Computed values

Calculations on TlGaTe2 [I4/mcm] with r2SCAN yield an a-axis lattice constant of 8.590 Å, a lattice constant c of 6.885 Å, a crystal density of 6.921 g/cm³, a mean nearest-neighbour distance of 2.853 Å and a shortest nearest-neighbor distance of 2.656 Å. As measured, it has a = 8.43, c = 6.858 Å (TlSe type, 298 K, X-ray powder diffraction).
Calculations on the (100) surface of ZnSnO3 [C2/m] (18.9 Å film) with RPBE (remark: doubtful: it includes the strain energy of another functional's geometry) yield a surface energy σ of 0.5 J/m2.
With PBEsol, we obtain for the neutral point defect Vac(O) (next to 1 Al, 2 Ga and 3 Li) in Li3GaAl2O6 [C2/m] (36-atom cell, chemical potentials of the pure elements) a defect formation energy of 5.5 eV.
With rev-vdW-DF2, we obtain for MoWSeTe3 [Pmm2] a calculated band-gap energy of 0.7 eV.
With EAM (force field), we obtain for W5Mo2 [C2/m] a volume of 16 Å3/atom.
With PW91, we obtain for Ta2Si [Fm-3m] a DOS within ~0.4 eV of EF of 0.670 states/eV per atom.
Calculations on the neutral point defect Vac(As) (site 2 of 2) in Ga2AlAsSb2 [Cm] (36-atom host supercell) with PBE yield a calculated ε(lowest unoccupied) − ε(highest occupied) of 0.000 eV.
With PW91, we obtain for the (111) alpha′-Ag3In surface (t_film = 14.7 Å) (remark: doubtful: it includes the strain energy of another functional's geometry) a surface energy σ of 0.6 J/m2.
With HSE06@PBE, we obtain for the (010) BiInS3 surface [P2_1/m] (t_film = 7.7 Å) an electron affinity χ of 3.6 eV.
With PBE, we obtain for HfPt2Se6 [P-3m1] a DOS within ~0.4 eV of EF of 0.162 states/eV per atom.
Calculations on a slab model of the (110) surface of SrCa2F6 (around 10 Å thick, {111} surface in the parent cubic setting) with PBE0@PBE yield a calculated Eg^dir of 9.287 eV.
With rVV10, we obtain for a 2D sheet of ZrTiP2Cl2 [Pm] (3L) (remark: doubtful) an electron affinity χ of 5.6 eV.